Computed values

Within optB88-vdW//rev-vdW-DF2, HCOOH* on W(110) (remark: the same calculation in rev-vdW-DF2 missed its lab check on binding energies) is found to have a ΔG of adsorption at 200 °C and a pressure of 10 Pa, harmonic adsorbate model of -0.47 eV, a ΔG of adsorption at 300 °C and a pressure of 10 Pa, harmonic adsorbate model of -0.19 eV and a ΔG of adsorption at 400 °C and a pressure of 10 Pa, harmonic adsorbate model of 0.08 eV.
Within rev-vdW-DF2, Al(EtCp)I2 adsorbed on Al/Co-terminated CoAl(110) (remark: this method missed its lab check on binding energies; a bond is so stretched that an adsorbate may be little more than its pieces; some starts fell apart, so it may be short-lived) is found to have a ΔG of adsorption at 200 °C and a pressure of 10 Pa, harmonic adsorbate model of -2.61 eV, a ΔG of adsorption at 300 °C and a pressure of 10 Pa, harmonic adsorbate model of -2.28 eV and a ΔG of adsorption at 400 °C and a pressure of 10 Pa, harmonic adsorbate model of -1.96 eV.
Within r2SCAN+rVV10//rev-vdW-DF2, SiH3F* on Ir(211) (remark: the same calculation in rev-vdW-DF2 missed its lab check on binding energies; some starts fell apart, so it may be short-lived) is found to have a ΔG of adsorption at 200 °C and a pressure of 10 Pa, harmonic adsorbate model of 0.58 eV, a ΔG of adsorption at 300 °C and a pressure of 10 Pa, harmonic adsorbate model of 0.79 eV and a ΔG of adsorption at 400 °C and a pressure of 10 Pa, harmonic adsorbate model of 0.99 eV.
AlF3 adsorbed on Mo(321) was studied in r2SCAN+rVV10//rev-vdW-DF2 (remark: the same calculation in rev-vdW-DF2 missed its lab check on binding energies), where its ΔG of adsorption at 200 °C and a pressure of 10 Pa, harmonic adsorbate model equals -1.85 eV, its ΔG of adsorption at 300 °C and a pressure of 10 Pa, harmonic adsorbate model equals -1.60 eV and its ΔG of adsorption at 400 °C and a pressure of 10 Pa, harmonic adsorbate model equals -1.36 eV.